DFT results

Ca on Al's site next to Ga on Al's site in α-Al2O3 (R-3c) was studied in HSE, where its magnetic moment (q = +1) equals 2 μB, its magnetic moment (q = 0) equals 1 μB and its magnetic moment (q = -1) equals 0 μB.